Calculated properties

Task: estimate the r2SCAN+rVV10 result for the reaction Ge2H6(g) → Ge2H5* + H* (dissociative adsorption) at the two atoms of one dimer (bare Si and bare Si) on otherwise Cl-covered Si(001)-2×1 (2.36 nm² cell).
Answer: saddle-point distance R(Ge···Si) of the bond formed in the reaction 3.07 Å, saddle-point distance R(H···Si) of the bond formed in the reaction 1.57 Å, TS bond length of the scissile Ge-H bond 1.92 Å and lower bound on the imaginary barrier frequency ω‡ 207 cm-1